DFT results

When FeIr2 in Cmcm is calculated with r2SCAN, the phonon cutoff frequency is 245 cm⁻¹, the average phonon frequency is 156 cm⁻¹, the first-moment Debye temperature is 300 K, the largest phonon band gap is 0 cm⁻¹, the E_ZPE is 29.1 meV atom⁻¹ and the specific heat capacity at constant volume cV (T = 298 K) is 0.161 J/(g K).

We ran r2SCAN on HoPO4 in I41/amd and found that its phonon cutoff frequency is 1189 cm⁻¹, its highest zone-center longitudinal optical phonon frequency is 1189 cm⁻¹, its average phonon frequency is 481 cm⁻¹, its first-moment Debye temperature is 923 K, its largest phonon band gap is 300 cm⁻¹ and its E_ZPE is 89.5 meV atom⁻¹.

When SrCaMgSi2O7 in P21 is calculated with r2SCAN, the phonon cutoff frequency is 1086 cm⁻¹, the highest zone-center longitudinal optical phonon frequency is 1086 cm⁻¹, the average phonon frequency is 437 cm⁻¹, the first-moment Debye temperature is 838 K, the largest phonon band gap is 174 cm⁻¹ and the E_ZPE is 81.2 meV atom⁻¹.

When AgNiS2O8 in P-1 is calculated with r²SCAN+U, the phonon cutoff frequency is 1237 cm⁻¹, the highest zone-center longitudinal optical phonon frequency is 1235 cm⁻¹, the average phonon frequency is 475 cm⁻¹, the first-moment Debye temperature is 912 K, the largest phonon band gap is 239 cm⁻¹ and the E_ZPE is 88.4 meV atom⁻¹.